DFT results

formula, space group, case, functional, remark, result
AlHI2* dissociation to AlHI* + I* on the CoAl(110) surface exposing both Al and Co, -, -, rev-vdW-DF2, "this method missed its lab check; the barrier may be too low, as DFT didn't follow the whole path", energy of the transition state relative to the gas-phase reactant -3.27 eV
HfSiO4, I41/amd, "vacancy of Hf next to a vacancy of O, charge -3, spin 1/2, about Cs symmetry, nucleus: O with 1 Si at 1.63 Å and 2 Hf at 2.12 to 2.26 Å, 1.63 Å from the atom with the most spin, mean of 2 alike", r2SCAN on HSE06 geometries, in a test radical the isotropic part was over 25% off the all-electron value, isotropic ¹⁷O hyperfine coupling a -40.8 MHz; axial ¹⁷O hyperfine coupling b (A∥ = a + 2b) -10.0 MHz
gaseous tris(dimethylamino)arsine (As(NMe2)3), -, "As atom (bonded to 3 N), isolated molecule", r2SCAN+rVV10, -, shortest bond length As-N 1.85 Å; longest bond length As-N 1.88 Å
B-Ta2O5, C2/c, interstitial Pt, DD-RSH-CAM, a lower state may be missing; a further charge may be stable; the carriers may be the host's own; a charge may not be stable; this method missed its lab check, highest stable charge 6 e
"ZrO2:Nd (Pca2₁, 6.25% cation-site substitution, 1.56% of O sites vacant for charge balance)", -, "stress-free, one quasi-random Zr30Nd2O63 cell, uniform polarization reversal with the polar and spacer layers swapping roles", DFT-PBEsol, not checked against measurements, "switching barrier 32.8 meV per formula unit; energy of the reversed state relative to the start, with the dopants left in place 21.1 meV per formula unit; spontaneous polarization (half the charge switched along c) 46.8 μC/cm²"
bixbyite indium oxide, "Ia-3, No. 206", "In-site Mg complexed with a vacancy on the In sublattice (Mg(In)–V(In)), charge -1, spin 1/2, on the In site with 6 O at a mean 2.18 Å and the In site with 6 O at a mean 2.19 Å, about C1 symmetry, nucleus: In with 6 O at 2.11 to 2.47 Å, 2.47 Å from the atom with the most spin", DFT-HSE06, -, quadrupole coupling eQVzz/h of ¹¹⁵In 290 MHz; field-gradient asymmetry η 0.30; net spin on the atom (in its Voronoi cell) -0.002 electrons; net s spin on the atom (in its PAW sphere) -0.001 electrons; net p spin on the atom (in its PAW sphere) -0.001 electrons
"aqueous cleavage of the Si-C bond of SiF-CH2 at a corner of the cage Si4(CH2)6, whose other corners bear H (a cluster model of SiC) by F⁻", -, "3 further explicit waters, etchant at 1 mol/L, associative path", r2SCAN-D4/SMD//B3LYP-D4, this method missed its lab check; the change with temperature is unreliable, "log10 of the Eyring rate per bond in s⁻¹ (80 °C, 1 mol/L of etchant) -11.6"
the gas-phase dissociation ScH2(NH2)⁺ (rearranged) → ScH(NH2)⁺ (rearranged) + H, -, -, ωB97M-V//ωB97X-D3(BJ), not checked against measurements; a ground state's spin is unsure, dissociation energy at 0 K 2.60 eV
neutral Ta atom interacting with a neutral W atom in vacuum, -, "lowest electronic state found, relative to the separate atoms", scalar-relativistic ωB97M-V, not checked against measurements, interaction energy (0.45 Å apart) 7146.8 eV; interaction energy (0.5 Å apart) 5021.5 eV; interaction energy (0.6 Å apart) 2543.3 eV; interaction energy (0.7 Å apart) 1362.4 eV; interaction energy (0.8 Å apart) 765.4 eV; interaction energy (0.9 Å apart) 441.0 eV
4H-silicon carbide, -, "C-site O complexed with Si-site P (O(C)–P(Si)), 4H polytype, charge +2, spin 1/2, on the hexagonal site of C and the quasi-cubic site of Si, about Cs symmetry, nucleus: C with 1 P at 1.78 Å and 3 Si at 1.91 to 1.93 Å, 1.78 Å from the atom with the most spin, mean of 3 alike", r2SCAN on HSE06 geometries, in a test radical the isotropic part was over 25% off the all-electron value, isotropic ¹³C hyperfine coupling a 12.4 MHz; axial ¹³C hyperfine coupling b (A∥ = a + 2b) 6.82 MHz
intermediate of the gas-phase ligand exchange Rh(C2H4)2Cp + AlCl3 → Rh(C2H4)2Cl + AlCpCl2, -, "singlet, with both the old and the new bonds", r2SCAN-D4//ωB97X-D3(BJ), not checked against measurements, enthalpy at 298 K relative to the separated reactants -21.3 kJ/mol
cyclo[CH(SiI3)CHCHCHCH](ads) → cyclo[CH(SiI2)CHCHCHCH](ads) + I(ads) on the Si-terminated (111) surface of C54-TiSi2, -, -, harmonic transition-state theory on RPBE//rev-vdW-DF2, "the barrier may be too low, as DFT didn't follow the whole path", "log10 of the backward rate constant in s⁻¹ (300 °C, per site at unit coverages) 0.2; log10 of the reaction probability per collision from the gas (300 °C) -16.1"
an adlayer of C2H5 on Rh(111), -, 1.01 nm² cell, RPBE//rev-vdW-DF2, -, "mean formation energy per adsorbate (7.0 per nm², against CH4(g) and H2(g)) 2.21 eV; mean formation energy per adsorbate (7.9 per nm², against CH4(g) and H2(g)) 2.48 eV; mean formation energy per adsorbate (8.9 per nm², against CH4(g) and H2(g)) 2.77 eV"
TiSi (titanium monosilicide), "Pnma, No. 62", "exchange of a host Si atom with a neighboring Si vacancy, 3.42 Å jump with fractional vector 0.5, 0, -0.21", RPBE, not checked against measurements, energy barrier 2.57 eV
"fluorinated monoclinic HfO2(001), with 7.6 bridging F per nm²", -, "surface O atom (bonded to H and 2 Hf; 0.1 Å below the adsorbate-free surface's top heavy atom) beside reacted HF (split into F (on Hf) and H (on O)), coverage 0.95 per nm²", r2SCAN ΔSCF on r2SCAN+rVV10 geometries, "its lab check passed, but had no case like this; one of several forms of this termination; the surface is metastable, as it has a lower form; other products may be lower", "core-level O 1s binding energy (from the vacuum level of the adsorbate-free surface, calibrated to one measured line) 538.12 eV; core-level O 1s binding-energy shift (relative to the substrate's own line) 1.68 eV; initial-state part of the O 1s shift (relative to the substrate's own line) 0.43 eV; final-state (screening) part of the O 1s shift (relative to the substrate's own line) 1.25 eV"
ZnO (zinc oxide), -, "O-site Se (Se(O)), neutral, 1e20 defects/cm³, averaged over directions", HSE06 (partly with r2SCAN force constants) + T-matrix and Boltzmann transport, the same calculation in r2SCAN missed its lab check, lattice thermal conductivity at 300 K (free paths limited by boundaries to 20 nm) 9.22 W/(m K); lattice thermal conductivity at 300 K (free paths limited by boundaries to 100 nm) 16.3 W/(m K); lattice thermal conductivity at 300 K (free paths limited by boundaries to 1000 nm) 24.9 W/(m K)
Cu, Fm-3m, "Ni-O pair (Ni on Cu's site and interstitial O), 108-site supercell, 3.15 Å apart, sharing 3 host neighbours, O beside 6 Cu", DFT-r2SCAN, -, shortest O-Cu distance 1.96 Å
aqueous oxidation of the Ge-Ge bond of GeH2(GeH3)-GeH3 (a cluster model of germanium) by H2O2 with HF, -, "3 further explicit waters, etchant at 1 mol/L, its parts already together, one-step oxidation", ωB97M-V/SMD//B3LYP-D4, this method missed its lab check, Gibbs energy of the reactant complex relative to the separated reactants (25 °C) 20.7 kJ/mol; Gibbs energy of the product complex relative to the separated reactants (25 °C) -335.5 kJ/mol
complexation of [MoO2Cl(OH)(H2O)2] by Cl⁻ in water that consumes H⁺ and yields [MoO2Cl2(H2O)2] plus H2O, -, -, ωB97M-V/SMD//B3LYP-D4 with no outer waters and a literature proton hydration energy, "not checked against measurements, and ωB97M-V/SMD's mean absolute error on binding constants is 8.1 log units", log10 of the equilibrium constant at 25 °C 3.0; standard Gibbs energy of reaction at 25 °C -17.4 kJ/mol
C, Fd-3m, "Be on C's site, charge -2, no free-carrier scattering, 1e20 defects/cm³, 300 K, relaxation-time approximation", PBEsol (partly with r2SCAN force constants) + T-matrix and Boltzmann transport, "the same calculation in r2SCAN missed its lab check on dopants that give free carriers; from a small supercell, whose images affect the defect strongly", phonon frequency (below which 50% of the heat is carried) 9.0 THz; phonon mean free path (below which 50% of the heat is carried) 810 nm
fluorine-terminated rutile SnO2(110) slab (4.7 on-top and 4.7 bridge-site F per nm²) that has adsorbed 3.1 HF per nm², -, 1.29 nm² cell, HSE06//r2SCAN+rVV10, "a rebuilt layer, which a real surface needn't reach; sensitive to the slab's thickness", highest occupied level of the slab's upper half (relative to vacuum) -10.65 eV; lowest unoccupied level of the slab's upper half (relative to vacuum) -7.56 eV
Si(001)-2x1 with a chemisorbed H layer, -, "band of the wag of SiH2 bonded to two Si (2 modes per cell) at the reacting site before the step H* + H* → H2(g) (with one atom from each of two neighbouring top atoms that aren't dimerised (SiH-H and SiH-H); each site atom also has an outer H), 2.4 nm² cell", rev-vdW-DF2, not checked against measurements, "infrared intensity (per cell, field normal to the surface) 0.0 km/mol"
Sc adatom on Al-terminated L12 Al3Sc(110), -, "ideal cut, lowest-energy termination", RPBE + transition-state theory with r2SCAN vibrations, the same calculation in r2SCAN missed its lab check on pure metals' adatoms; its lowest form is Sc on Al's site plus Al adatom; uses lower magnetic states in which it wasn't relaxed, "log10 of the defect's own diffusion coefficient in cm²/s at 300 °C (across [001]) -10.6; log10 of the surface mass-transport diffusivity δD in cm³/s at 100 °C (across [001], stoichiometric crystal) -31.0; log10 of the surface mass-transport diffusivity δD in cm³/s at 300 °C (across [001], stoichiometric crystal) -23.4; log10 of the surface mass-transport diffusivity δD in cm³/s at 400 °C (across [001], stoichiometric crystal) -21.3"
amorphous SiO2 with 4.1 OH per nm², -, "reaction O-[C4H12NSi]* + HfCpCl3 → O-Hf(C5H5)Cl2* + [C4H12NSi]Cl (HfCpCl3 = trichloro(cyclopentadienyl)hafnium) at a full inhibitor layer of bis(dimethylamino)dimethylsilane (bound by SiMe2(NMe2)2 + H* → SiC4H12N* + C2H7N; 2.1 per nm²), 1.45 nm² cell", r2SCAN+rVV10, one patch of a glass that a learned potential made; the slab has a lower form, reacting Si-Cl distance at the transition state 2.35 Å; reacting Hf-O distance at the transition state 2.34 Å; reacting Si-O distance at the transition state 2.09 Å; reacting Hf-Cl distance at the transition state 2.48 Å